First-principles data

Task: estimate the r2SCAN result for substitutional Be on the Ga site at the As-core 90° Shockley partial in gallium arsenide (GaAs) (space group F-43m) (Burgers vector 1/6⟨112⟩, line along ⟨110⟩, glide plane (111), core structure: glide set, with the double-period reconstruction, one defect per 16.0 Å of line) (remark: this method missed its lab check in Si; includes the potential of a charged line, which depends on the cell).
Answer: binding energy to the dislocation in charge state -1 (positive = attractive) 0.39 eV

Task: estimate the r2SCAN on PBEsol geometries result for Y_Ir at the 60° 1/2⟨110⟩ dislocation in iridium (Ir) (space group Fm-3m) (b = 1/2⟨110⟩, line direction ⟨110⟩, slip plane (111), defect spacing of 8.1 Å along the line) (remark: this method missed its lab check in other metals).
Answer: segregation energy to the dislocation, sign chosen so that positive means attraction 1.99 eV

Task: estimate the dielectric-dependent r2SCAN hybrid on r2SCAN geometries result for B interstitial at the perfect 60° dislocation in silicon (Si) (space group Fd-3m) (Burgers vector 1/2⟨110⟩, line along ⟨110⟩, glide plane (111), core structure: glide set, with a 5/7 ring and its core atoms paired along the line, one defect per 15.4 Å of line) (remark: the same calculation in r2SCAN missed its lab check).
Answer: defect–dislocation interaction energy at E_F = E_g/2 above the VBM, attraction counted as positive, charge -1 at the core and +1 in bulk 2.33 eV

Q: What does RPBE on PBEsol geometries give for magnesium replacing copper at the pure edge (1/2)⟨110⟩ dislocation in copper (Cu) (space group Fm-3m) (b = 1/2⟨110⟩, line direction ⟨112⟩, slip plane (111), defect spacing of 8.7 Å along the line) (remark: the same calculation in r2SCAN missed its lab check)?
A: The segregation energy to the dislocation, sign chosen so that positive means attraction is 0.28 eV.

Q: What does HSE06 on r2SCAN geometries give for Cu on an interstitial site at the Shockley partial with a 30° angle between Burgers vector and dislocation line in germanium (Ge) (space group Fd-3m) (Burgers vector 1/6⟨112⟩, line along ⟨110⟩, glide plane (111), core structure: glide set, with its core atoms paired along the line, one defect per 16.1 Å of line) (remark: the same calculation in r2SCAN missed its lab check in Si; an electronic state is unsure)?
A: The binding energy to the dislocation (positive = attractive) at a Fermi level 0.11 eV above the VBM is 0.40 eV and the binding energy to the dislocation (positive = attractive) at a Fermi level 0.61 eV above the VBM is 0.99 eV.

Task: estimate the RPBE on PBEsol geometries result for cobalt replacing aluminum at the pure edge (1/2)⟨110⟩ dislocation in aluminum (Al) (space group Fm-3m) (b = 1/2⟨110⟩, line direction ⟨112⟩, slip plane (111), defect spacing of 9.8 Å along the line) (remark: the same calculation in r2SCAN missed its lab check).
Answer: segregation energy to the dislocation, sign chosen so that positive means attraction 0.34 eV

Q: What does r2SCAN give for Sn substituting for Ga at a c-type threading screw dislocation (TSD) in gallium nitride (GaN) (space group P63mc) (pure screw, b = [0001] along its own line, minimum-energy core found, single defect in a cell 10.4 Å long along the line) (remark: this method missed its lab check in Si)?
A: The binding energy to the dislocation (positive = attractive) at a Fermi level 1.02 eV above the VBM is 0.60 eV and the binding energy to the dislocation (positive = attractive) at a Fermi level 2.25 eV above the VBM is 1.17 eV.

Task: estimate the r2SCAN result for oxygen replacing carbon at the silicon-core 90° Shockley partial basal dislocation in silicon carbide (SiC) (space group P63mc) (4H polytype, Burgers vector 1/3⟨1-100⟩, line along ⟨11-20⟩, glide plane (0001), core structure: glide set, with the double-period reconstruction, one defect per 12.3 Å of line) (remark: this method missed its lab check in Si).
Answer: defect–dislocation interaction energy at E_F = E_g/2 above the VBM, attraction counted as positive, charge 0 at the core and +2 in bulk 1.13 eV, binding energy to the dislocation in charge state +2 (positive = attractive) 0.85 eV, binding energy to the dislocation in charge state +1 (positive = attractive) 1.26 eV and binding energy to the dislocation in charge state 0 (positive = attractive) 2.20 eV

Q: What does r2SCAN on PBEsol geometries give for Sn on Rh's site at the 1/2⟨110⟩ 60° dislocation in Rh (space group Fm-3m) (Burgers vector 1/2⟨110⟩, line along ⟨110⟩, glide plane (111), one defect per 8.0 Å of line) (remark: this method missed its lab check in other metals)?
A: The segregation energy to the dislocation, sign chosen so that positive means attraction is 0.61 eV.

Task: estimate the PBEsol result for tantalum replacing tungsten at the pure edge (1/2)⟨111⟩ dislocation in tungsten (W) (space group Im-3m) (b = 1/2⟨111⟩, line direction ⟨112⟩, slip plane (110), defect spacing of 7.7 Å along the line) (remark: the same calculation in r2SCAN missed its lab check).
Answer: segregation energy to the dislocation, sign chosen so that positive means attraction 0.35 eV

Task: estimate the RPBE on PBEsol geometries result for O_i at the pure screw dislocation, b = (1/2)⟨111⟩, in molybdenum (Mo) (space group Im-3m) (b = 1/2⟨111⟩, line direction ⟨111⟩, defect spacing of 8.1 Å along the line) (remark: the same calculation in r2SCAN missed its lab check in other metals).
Answer: segregation energy to the dislocation, sign chosen so that positive means attraction 1.60 eV

Q: What does r2SCAN on PBEsol geometries give for hafnium replacing tantalum at the pure edge (1/2)⟨111⟩ dislocation in tantalum (Ta) (space group Im-3m) (b = 1/2⟨111⟩, line direction ⟨112⟩, slip plane (110), defect spacing of 8.0 Å along the line) (remark: this method missed its lab check)?
A: The segregation energy to the dislocation, sign chosen so that positive means attraction is 0.52 eV.

Task: estimate the r2SCAN on RPBE geometries result for substitutional Ta on the Co site at a prismatic ⟨a⟩ edge dislocation in cobalt (Co) (space group P63/mmc) (slip vector 1/3⟨11-20⟩, slip plane (1-100), dislocation line parallel to [0001], linear defect density 1 per 8.2 Å) (remark: this method missed its lab check in other metals; this method wrongly puts fcc cobalt below hcp).
Answer: segregation energy to the dislocation, sign chosen so that positive means attraction 1.31 eV